Calculated properties

At the ωB97M-V//r²SCAN+rVV10 level, the reaction [C2H3O2]* + RuCpEt(CO)2 → [C2H3O2]Ru(C5H5)Et(CO)* + CO (RuCpEt(CO)2 = dicarbonyl(cyclopentadienyl)(ethyl)ruthenium) at a full inhibitor layer of acetic acid (bound by AcOH + OH* → C2H3O2* + H2O; 3.4 per nm²) on amorphous SiO2 with 4.1 OH/nm² (1.45 nm² cell) (remark: not checked against measurements; one patch of a glass that a learned potential made; the slab has a lower form) shows a reaction energy to the adsorbed products, relative to the separated reactants of 0.63 eV and a reaction energy from the separated reactants to the separated products of 0.85 eV.

According to optB88-vdW//r²SCAN+rVV10, the reaction MoOF3* + H2 → MoHF3(OH)* on amorphous WO3 with 4.1 OH per nm² (a model of tungsten's native oxide), carrying the product of O-H* + MoOF4 → O-MoOF3* + HF (1.46 nm² cell) (remark: not checked against measurements; one patch of a glass that a learned potential made; the precursor's own reaction is doubtful) has a reaction energy before product desorption, relative to the separated reactants, with the surface annealed of 0.96 eV.

At the HSE06-D3(BJ)//r²SCAN+rVV10 level, the reaction O-H* + HfCl4 → O-HfCl3* + HCl at a full inhibitor layer of isopropanol (bound by iPrOH + OH* → C3H7O* + H2O; 5.0 per nm²) on amorphous HfO2 with 6.7 OH/nm² (1.19 nm² cell) (remark: not checked against measurements; includes a rearrangement of the surface; one patch of a glass that a learned potential made; other bonds change too) shows a reaction energy to the adsorbed products, relative to the separated reactants of -1.04 eV and a reaction energy from the separated reactants to the separated products of -0.69 eV.

At the rev-vdW-DF2//r²SCAN+rVV10 level, the reaction HfCl4 → HfCl3* + Cl* at a full inhibitor layer of butylphosphonic acid (bound by BuPO3H2 → PC4H10O3* + ½ H2; 4.8 per nm²), less one molecule per cell, on bare Pt(111) (1.67 nm² cell) (remark: not checked against measurements; the reference layer relaxed to a lower form) shows a reaction energy to the adsorbed products, relative to the separated reactants of -1.78 eV.

At the optB88-vdW//r²SCAN+rVV10 level, the reaction MoCl5 → MoCl4* + Cl* at a full inhibitor layer of FC6H4NH2 (bound by FC6H4NH2 → C6H5NF* + ½ H2; 2.6 per nm²), less one molecule per cell, on clean Mo(110) surface (1.54 nm² cell) (remark: not checked against measurements) shows a reaction energy to the adsorbed products, relative to the separated reactants of -4.58 eV.

At the optB88-vdW//r²SCAN+rVV10 level, the reaction C2H2N3* + H2O → triazole + OH* at a full inhibitor layer of 1,2,4-triazole (bound by triazole → C2H2N3* + ½ H2; 5.4 per nm²) on clean Cu(111) surface (1.48 nm² cell) (remark: r2SCAN+rVV10 missed its lab check on layers' densities and losses) shows a reaction energy from the separated reactants to the separated products of 0.52 eV.

At the optB88-vdW//r²SCAN+rVV10 level, the reaction Ge-H* + MoO2Cl2 → Ge-(MoO2Cl2·H)* on Si0.5Ge0.5(100)-(2×1), with one H on each dimer atom (1.22 nm² cell) (remark: not checked against measurements; one random arrangement of the alloy) shows a reaction energy to the adsorbed products, relative to the separated reactants of -0.25 eV.

According to optB88-vdW//r²SCAN+rVV10, the reaction C4H9S* + H2 → BuSH + H* at a full inhibitor layer of butanethiol (bound by BuSH → C4H9S* + ½ H2; 6.1 per nm²) on clean Co(0001) surface (1.47 nm² cell) (remark: r2SCAN+rVV10 missed its lab check on layers' densities and losses) has a reaction energy to the adsorbed products, relative to the separated reactants of 0.53 eV, a reaction energy from the separated reactants to the separated products of 1.83 eV and a desorption energy of the gaseous by-product of 1.30 eV.

According to rev-vdW-DF2//r²SCAN+rVV10, the reaction [C6H5O3P]H* + Hf(NMe2)4 → [C6H5O3P]Hf(NMe2)3* + HNMe2 (Hf(NMe2)4 = tetrakis(dimethylamido)hafnium) at a full inhibitor layer of phenylphosphonic acid (bound by PhPO3H2 → PC6H6O3* + ½ H2; 2.0 per nm²) on bare W(110) (1.48 nm² cell) (remark: not checked against measurements; other bonds change too) has a reaction energy to the adsorbed products, relative to the separated reactants of -3.08 eV and a reaction energy from the separated reactants to the separated products of -2.87 eV.

According to rev-vdW-DF2//r²SCAN+rVV10, the reaction [C6H6N]* + AlHMe2 → Me* + [C6H6N]AlHMe* (AlHMe2 = hydridodimethylaluminium) at a full inhibitor layer of aniline (bound by aniline → C6H6N* + ½ H2; 4.5 per nm²), less one molecule per cell, on bare TiN(100) surface (1.78 nm² cell) (remark: not checked against measurements) has a reaction energy from the separated reactants to the separated products of 1.22 eV.

According to r²SCAN+rVV10, the reaction MoCl5 → MoCl4* + Cl* at a full inhibitor layer of acetylacetone (enol) (bound by Hacac + OH* → C5H7O2* + H2O; 2.5 per nm²), less one molecule per cell, on disordered RuO2 on Ru(0001) with an OH density of 3.8 nm⁻² (ruthenium native-oxide model) (1.57 nm² cell) (remark: not checked against measurements; a structure isn't fully relaxed; its electronic state is in doubt; one patch of a glass that a learned potential made) has a reaction energy to the adsorbed products, relative to the separated reactants of -2.42 eV.

At the r²SCAN+rVV10 level, the reaction Ru(EtCp)* + H2 → RuH(EtCp)* + H* (with that H on an atom that held the fragment) on amorphous MoO3 with 4.1 OH per nm² (a model of molybdenum's native oxide), carrying the product of O-H* + Ru(EtCp)(dmpd) → O-Ru(EtCp)* + Hdmpd (1.46 nm² cell) (remark: not checked against measurements; one patch of a glass that a learned potential made; the precursor's own reaction is doubtful) shows a reaction energy to the adsorbed products, relative to the separated reactants of -0.40 eV.

According to HSE06-D3(BJ)//r²SCAN+rVV10, the reaction O-H* + MoO2Cl2 → O-MoOCl2(OH)* on hydroxylated (0001) face of hexagonal La2O3 at an areal OH density of 10.0 nm⁻² (1.20 nm² cell) (remark: not checked against measurements; other bonds change too; the slab has a lower form; the surface has many forms, and lower ones may exist) has a reaction energy to the adsorbed products, relative to the separated reactants of -2.50 eV.

At the optB88-vdW//r²SCAN+rVV10 level, the reaction MoO2Cl2 → MoOCl2* + O* at a full inhibitor layer of butanethiol (bound by BuSH → C4H9S* + ½ H2; 7.0 per nm²), less one molecule per cell, on clean Rh(111) surface (0.99 nm² cell) (remark: not checked against measurements; its electronic state is in doubt; r2SCAN+rVV10's magnetism here may be an artefact; the reference layer relaxed to a lower form) shows a reaction energy to the adsorbed products, relative to the separated reactants of 0.96 eV.

According to r²SCAN+rVV10, the reaction Ru(PhEt)(Et-chd·H)* + H2 → RuH(PhEt)* + Et-chd·H2 on β-Si3N4(0001) with 6.0 OH and 6.0 NH per nm², carrying the product of O-H* + Ru(PhEt)(Et-chd) → O-Ru(PhEt)(Et-chd·H)* (1.50 nm² cell) (remark: not checked against measurements; the slab has a lower form) has a reaction energy to the adsorbed products, relative to the separated reactants of 0.65 eV, a reaction energy from the separated reactants to the separated products of 0.70 eV and a desorption energy of the gaseous by-product of 0.05 eV.

At the HSE06-D3(BJ)//r²SCAN+rVV10 level, the reaction N-H* + Ru(dmbd)(CO)3 → N-Ru(CO)3(dmbd·H)* (Ru(dmbd)(CO)3 = tricarbonyl(2,3-dimethylbutadiene)ruthenium) on Si(100)-(2×1):NH2,H (one pair per dimer, NH2 confined to one side of the dimer row) (1.18 nm² cell) (remark: not checked against measurements) shows a reaction energy to the adsorbed products, relative to the separated reactants of 0.53 eV.